DFT results

When the (10-11) surface of YScO3 (R-3) (18.2 Å film) is calculated with r²SCAN+D3(BJ)-ATM, the electron affinity (EA) is 1.15 eV.
When Ra2TlTaO6(110) (Fm-3m) (slab thickness = 9.0 Å) is calculated with HSE06, the ionisation energy is 6.32 eV.
When CsUAuSe3(110) (Cmcm) (slab thickness = 8.0 Å) is calculated with LDA, the mean density of states in a window of roughly ±0.2 eV centred on E_F is 1.388 states/eV per atom, the spin polarisation of the electronic states near the Fermi level is 100 % and the largest on-site spin moment is 1.850 μB.
We ran MACE-MPA-0 (machine-learned potential) on Ba2SrLa4O9 (R3) and found that its incompressibility is 86 GPa.
When a slab model of the (110) surface of Li2CdSb (approximately 7 Å thick) is calculated with r²SCAN, the mean density of states in a window of roughly ±0.2 eV centred on E_F is 0.294 states/eV per atom.
When Ru substituting for Os (site 2 of 2) in OsSi2 (Cmce) (1 in 8) is calculated with r²SCAN, the lattice parameter a is 10.17 Å, the unit-cell parameter b is 8.103 Å, the unit-cell parameter c is 8.216 Å, the average distance from the impurity site to the 8 nearest atoms is 2.476 Å and the relative change in volume per atom is -0.139 %.
When a Bi substitutional on Te (Bi_Te) (site 1 of 2) in InSbTe2 (R3m) (sublattice concentration 1/14) is calculated with PBEsol (remark: doubtful), the energy of substitution is 0.48 eV.
When Ca2ScSbO6(010) (P2_1/c) (slab thickness = 11.3 Å) is calculated with r²SCAN, the electron affinity (EA) is 3.48 eV.
When a neutral Sn vacancy in Ti2CuSn (P4/mmm) (32-atom cell) is calculated with PBEsol, the mean density of states in a window of roughly ±0.4 eV centred on E_F is 1.068 states/eV per atom.
When V2WSi2(100) (P4/mbm) (slab thickness = 16.1 Å) is calculated with N12, the mean density of states in a window of roughly ±0.2 eV centred on E_F is 0.812 states/eV per atom.
We ran PET-OMat-S (machine-learned potential) on RbNaTeBr6 (P312) and found that its c44 is 3.64 GPa, its Hill-averaged Poisson ratio is 0.343, its polycrystalline longitudinal sound velocity is 1.934 km/s, its polycrystalline transverse sound velocity is 0.946 km/s and its elastic Debye temperature θ_D is 91.50 K.
When a vanadium substitutional on Si in 3C-SiC (x_V = 6.25%) is calculated with TPSSh, the computed max. energy gap near E_F is 1.598 eV, the computed E_LUMO − E_HOMO is 0.000 eV, the M_tot per cell is 1 μB and the largest on-site spin moment is 0.953 μB. In experiments on undoped SiC (β, sphalerite, F-43m), the band gap is 2.3 eV (298 K).
When a Ni substitutional on Rh (Ni_Rh) in a sheet of RhAlCl6 (sublattice concentration 1/4) is calculated with HSE06 (remark: doubtful: it includes the strain energy of another functional's geometry), the energy of substitution is 0.83 eV.
We ran PBEsol on B-Ta2O5(110) (slab thickness = 9.1 Å) and found that its ionisation energy is 6.69 eV.
We ran r²SCAN on ordered LaSe0.5S1.5 (Pc) and found that its electron band mass is 0.42 mₑ.
When the neutral W vacancy (V_W) (site 2 of 3) in Ta2NbW5 (Pmm2) (32-atom supercell, referenced to the pure elements) is calculated with r²SCAN, the E_f is 3.94 eV.